Computed values

C substituting for O, with H added, near the a-Al₂O₃/a-InGaZnO₄ interface, in the amorphous InGaZnO₄, 6.3 Å away from interface 2 by r2SCAN (remark: one site in one model; the passivant doesn't stay bonded at the defect; the defect moves or rebonds away from this site; its depth differs with its charge; this method missed its lab check) → O-H bond length (charge state +7) 0.967 Å, harmonic O-H stretch wavenumber (charge state +7) 3717 cm-1, anharmonic O-H stretch wavenumber (charge state +7) 3534 cm-1, harmonic O-D stretch wavenumber (charge state +7) 2706 cm-1, anharmonic O-D stretch wavenumber (charge state +7) 2608 cm-1